Calculated properties

Within rev-vdW-DF2//r²SCAN+rVV10, the etch step (*Ge)SiHF2 → *GeH + SiF2(g) (SiF2 leaving) on H-terminated Ge(111) (one H per surface Ge atom) (cell area 1.25 nm²) (remark: r2SCAN+rVV10 missed its lab check on desorption) is found to have an energy change on reaction to the separated products of 1.66 eV. Within r²SCAN, interstitial Br in Ta2N [P-31m] (most stable site, Br next to 6 Ta and 3 N, host Ta/N displaced off the lattice sites) is found to have an energy quantum of the softest of the three localised bromine vibrations with the host held fixed of 20 meV, an energy quantum of the second-highest of the three localised bromine vibrations with the host held fixed of 30 meV and a vibrational quantum hν of Br in a rigid host (stiffest of three modes) of 43 meV. gaseous CoCp(SMe2) (name: (cyclopentadienyl)(dimethyl sulfide)cobalt) was studied in ωB97X-D3(BJ), where its q_Hirshfeld(Co) equals 0.03 e, its total Hirshfeld charge of the cyclopentadienyl group equals -0.26 e, its Hirshfeld charge on the dimethyl sulfide ligand equals 0.23 e, its Hirshfeld spin density on Co equals 1.85, its Hirshfeld spin density on the cyclopentadienyl ligand equals 0.11 and its Hirshfeld spin population on the dimethyl sulfide ligand equals 0.04. Within HSE, a pair made of a substitutional Te dopant and a substitutional Se dopant in diamond cubic silicon [Fd3̄m] (total magnetic moment 1 μB for q = +1 and 0 μB for q = 0) (remark: depends on the cell's size) is found to have a ΔQ (+1/0) of 0.68 amu^½ Å and a maximum atomic displacement between charge states +1 and 0 of 0.05 Å. A Mo-on-Ti substitution in rutile titanium dioxide [P4₂/mnm] (total magnetic moment 0 μB for q = +2 and 1 μB for q = +1) was studied in HSE (remark: depends on the cell's size; such energies were too low in their lab check), where its E_em^vert (e⁻ capture, initial q = +2) equals 0.10 eV and its vertical excitation energy from the defect level to the CBM, initial charge state +1 equals 2.27 eV. A Ga atom (bonded to 4 O at 1.81 to 1.88 Å) in amorphous In-Ga-Zn oxide (In:Ga:Zn = 1:2:1) (defect-free, quenched sample 8) was studied in r²SCAN with semicore states (remark: such values missed their lab check; a learned potential made the glass), where its ⁷¹Ga C_Q equals 25.2 MHz. A pair made of a N-on-O substitution and a Cl-on-O substitution in cuprite cuprous oxide (lowest-energy configuration for each charge state) was studied in HSEsol (remark: not checked against measurements), where its relaxation volume ΔV_rel of the 0 charge state equals 12.7 Å3, its minimum dE_f/dε over defect orientations for biaxial tensile strain in the (001) plane, charge state 0 equals -56 meV/%, its (dE_f/dε_∥)_max over orientations, (001) biaxial strain, tension positive, q = 0 equals -11 meV/%, its dE_f/dε for uniaxial stress ∥ [110] (ε > 0 in tension, q = 0, min. over orientations) equals -24 meV/% and its maximum ∂E_form/∂ε over orientations, uniaxial tension along [110] with lateral relaxation, charge state 0 equals -2 meV/%. Within r²SCAN+rVV10, a top Y atom (originally bonded to 5 O) carrying 3 Cl and 1 TMEDA (the surface has 3 H on its O atoms; TMEDA = tetramethylethylenediamine) on clean Y₂O₃(111) slab with the bixbyite structure (1.94 nm² supercell) (remark: a state may be metastable) is found to have an outward shift of the Y atom of 1.06 Å and a number of remaining Y–surface bonds of 3. Within rev-vdW-DF2, CHOH(ads) → COH(ads) + H(ads) on HfN(100) with mixed Hf/N termination is found to have a r(C···H) of the scissile bond in the transition structure of 1.77 Å, a magnitude of the TS imaginary frequency with the slab atoms held fixed of 763 cm⁻¹, a q_ads(TS), net Bader charge of -0.61 e and an E_ZPE(TS) − E_ZPE(IS) of -0.11 eV. A pair made of a Ti-on-Si substitution and a C-on-Si antisite in 4H-silicon carbide (4H polytype, 0 charge state, Si site with 4 C neighbors at 1.88–1.89 Å) was studied in r²SCAN (remark: such values missed their lab check), where its C 1s initial-state CLS (binding-energy scale, perfect-crystal reference) of one atom at a distance of 1.0 Å from the defect centre equals 0.36 eV, its C 1s initial-state CLS (binding-energy scale, perfect-crystal reference) of one atom at a distance of 1.5 Å from the defect centre equals 3.56 eV, its C 1s initial-state CLS (binding-energy scale, perfect-crystal reference) of one atom at a distance of 2.2 Å from the defect centre equals 0.83 eV, its C 1s initial-state CLS (binding-energy scale, perfect-crystal reference) of one atom at a distance of 2.3 Å from the defect centre equals 0.77 eV, its C 1s initial-state CLS (binding-energy scale, perfect-crystal reference) of one atom at a distance of 2.5 Å from the defect centre equals -0.29 eV and its C 1s initial-state CLS (binding-energy scale, perfect-crystal reference) of one atom at a distance of 2.6 Å from the defect centre equals -0.33 eV. Within ωB97M-V//ωB97X-D3(BJ), gaseous WCl4(NHtBu) (name: (tert-butylamido)tetrachlorotungsten) (remark: not checked against measurements) is found to have an adiabatic electron affinity E_ea of 3.10 eV. An N atom (in C6H18N3Sn; bonded to 2 C and Sn, and to Si of the surface; N-C 1.48 to 1.49 Å, N-Sn 2.39 Å, N-surface Si 1.86 Å) of reacted Sn(NMe2)4 (split into C6H18N3Sn (on Ni and Si) and C2H6N (on Si)) on clean NiSi(010) slab (Miller indices referred to the Pnma cell with b shortest) (adsorbed at a surface density of 0.44 × 10¹⁴ per cm²) was studied in r²SCAN on r²SCAN+rVV10 geometries (remark: the thin slab distorts; the surface is metastable, as it has a lower form; other products may be lower), where its Bader atomic charge q(N) in the electronic ground state equals -1.46 e, its net Bader charge of the core-ionized nitrogen atom, core-hole charge included equals -1.31 e and its extra electrons in the adsorbate's Bader volumes with the core hole relative to the ground state (overestimate of charge transfer) equals 0.50. Al(acac) adsorbed on Al/Ru-terminated RuAl(110) (acac: acetylacetonate) was studied in rev-vdW-DF2, where its Bader net charge Q_ads equals 1.06 e, its adsorbate-induced work function change, one adsorbate per 1.01 nm² equals -1.33 eV and its top harmonic vibrational frequency of the adsorbed species equals 3119 cm⁻¹. Within r²SCAN+rVV10, one CH4 molecule in amorphous As2Se3 (at one cell's bottleneck, centred 2.14 Å from the nearest atom of the undisturbed glass, closest contact H to As 2.55 Å) (remark: not checked against measurements; a learned potential made the glass; one of the path's saddles is unconfirmed, so the barrier may be too low; a lower path may be missing) is found to have an activation energy of permeability (peak of the lowest-barrier path across the glass, gas-phase reference) of 0.87 eV, an E_TS − E_min for diffusion (TS: highest point of the easiest path through the glass, min: lowest-energy site) of 1.13 eV and a zero-point vibrational energy correction to the permeation barrier height of 0.08 eV. Within rev-vdW-DF2, the reaction AlHBr* → AlH* + Br* on Al-terminated D023-ZrAl3(110) (remark: this method puts whole depositions too far uphill) is found to have a ΔE of reaction with adsorbates at infinite separation of -0.07 eV. Within transition-state theory on r²SCAN+rVV10 with PBEsol's prefactor, an isolated Fe atom adsorbed at the B-type ledge of Pd(111) (triangular microfacet geometry) (remark: this method missed its lab check on barriers; the adatom is metastable, as it's lower once it enters or rearranges the surface; the slab's magnetism may be an artefact; the prefactor is assumed, and may be tenfold off; only a scale, as the barrier is under 3 kT) is found to have an exchange-mediated step-descent rate per path, 100 °C of 2.8e+11 s⁻¹, an exchange-mediated step-descent rate per path, 250 °C of 5.6e+11 s⁻¹ and an exchange-mediated step-descent rate per path, 400 °C of 8.2e+11 s⁻¹. Within detailed balance with unit sticking on r²SCAN+rVV10//rev-vdW-DF2, BHCl₂(ads) on Rh(100) (remark: the same calculation in rev-vdW-DF2 missed its lab check on binding energies) is found to have a log10 k_des (s⁻¹) at 200 °C of -8.1, a log10 k_des (s⁻¹) at 300 °C of -3.8 and a log10 k_des (s⁻¹) at 400 °C of -0.9. Zn-doped wurtzite BeO with Zn on 41.7% of cation sites (fully relaxed, one Be₂₈Zn₂₀O₄₈ SQS, uniform switching through the layered hexagonal (P6_3/mmc) structure) was studied in r²SCAN+rVV10 (remark: not checked against measurements), where its ΔE_sw (switching barrier) equals 254.3 meV per formula unit and its E_reversed − E_initial (dopants fixed in place) equals 0.4 meV per formula unit. Within DD-RSH-CAM, interstitial C in GaAlSb2 [P-4m2] (an ordered alloy) (remark: a lower state may be missing; a charge may not be stable; this method missed its lab check on levels) is found to have a ZPL (h⁺ capture at q = -1) of 0.79 eV. Within harmonic transition-state theory on r²SCAN+rVV10//rev-vdW-DF2, SiH₃CH₃* → SiH₂CH₃* + H* over Si-terminated tetragonal MoSi₂(112) in the presence of 1.8 C₆H₆ per nm² (supercell area of 1.65 nm²) (remark: the same calculation in rev-vdW-DF2 missed its lab check on clean surfaces' barriers; any barrier to entering the layer is left out) is found to have a log10(reaction probability per collision from the gas) at 300 °C, site blocking by the layer ignored of -4.5. An O atom (bonded to 3 In; 1.93 Å from the defect) at interstitial H (charge +1; as a hydroxyl; nearest metals Ga at 2.4 Å, In at 2.6 Å, In at 2.7 Å, In at 2.8 Å and In at 3.1 Å) in amorphous indium gallium oxide with an atomic In:Ga ratio of 3:1 was studied in LAK on r²SCAN geometries (remark: such values missed their lab check; a learned potential made the glass), where its oxygen-17 quadrupolar coupling C_Q equals 3.56 MHz. The removal of one surface atom as NH3(g) on β-Si3N4(0001) with 6.0 F and 6.0 NH per nm², after adsorbing 4.0 HF per nm² (1.50 nm² cell) was studied in r²SCAN+rVV10 (remark: not checked against measurements; a rebuilt layer, which a real surface needn't reach; an upper bound), where its energy cost of removal at the easiest site found, with any ligands abstracted from the surface equals 0.92 eV. An ordered monolayer of the thiol C11H22S (R-SH → RS* + H*, R = undec-10-enyl, H* on a surface anion) on pristine GaN(101̄0) (molecular coverage 2.43 nm⁻², 2 per periodic cell) was studied in rev-vdW-DF2, where its N_gauche in the tails equals 0 per cell, its ⟨N_bonds⟩ (molecule–surface) equals 1.5 per molecule and its mean bond length between adsorbate S and surface Ga equals 2.42 Å. Within harmonic transition-state theory on RPBE//rev-vdW-DF2, the reaction of adsorbed Hf(CH₃)₂ with adsorbed H to form adsorbed Hf(CH₃) and CH₄ on the Si-terminated (210) surface of HfSi (lattice constants b < c < a) (remark: the saddle is only one stage's, and another may be higher; DFT didn't follow the whole path) is found to have a log10 of the site-normalized backward rate constant in s⁻¹ at unit coverages, 300 °C of 7.4.